Computed values

[DFT-r2SCAN] CuNi2InSb (No. 156): volume = 15.8 Å^3/atom
[DFT-PBEsol] RbCdClBr2 (No. 11): bulk modulus B = 17 GPa
[HISS] KNdSe2 (R-3m): total magnetic moment per atom = 0.75 μ_B/atom
[DFT-r2SCAN] Pb3Ge7 (No. 160) (remark: without LO-TO splitting): highest Γ-point phonon frequency = 286 cm-1
[DFT-HSE06] Pd2CuAl3 (No. 123): calculated E_gap = 0.00 eV
[rigid-ion Morse (force field)] orthorhombic perovskite BaTiO3, applied [100]–[001] shear of +1.12% (remark: doubtful): strain-induced change in total energy = 0.655 meV per atom, shearing stress (τ) = 1.462 GPa
[DFT-PBEsol] V2Rh3 (No. 71), pressure: 12 GPa: density of states N(E) averaged over approximately E_F ± 0.2 eV = 1.032 states/eV per atom
[DFT-r2SCAN] Cs2WO2S2 (No. 15), -2.25% equibiaxial strain in (001): strain-induced change in total energy = 3.115 meV per atom, mean in-plane stress σ_∥ (positive = tensile) = -0.801 GPa
[HISS] Al4P3N (Pm-3m): polycrystalline transverse sound velocity = 5.398 km s⁻¹, Debye temperature from elastic constants = 738.7 K
[PBE0] stannite Cu2CdSnS4 (No. 121), uniaxially strained by -1.2% along [001]: volume = 21.4 Å^3/atom
[HSE06+BSE] RbScO2 (No. 194): binding energy of the first direct exciton = 0.611 eV, n at 589 nm including e–h interaction = 2.081
[DFT-PBEsol] YV2Ga2 (No. 139), pressure: 10 GPa: volume = 15.8 Å^3/atom
[DFT-r2SCAN] Sr2Ca2Zn2P2BiSb (No. 8) (remark: without LO-TO splitting): highest Γ-point phonon frequency = 275 cm-1
[DFT-PBEsol] CsRbK2Au2Bi2 (No. 6): heat of formation = -0.39 eV per atom
[SevenNet-0 (machine-learned potential)] NiCu2In4 (No. 166): heat of formation = -0.01 eV per atom
[rMS-RPBEl] WHfZrO6 (No. 149): heat of formation = -2.44 eV per atom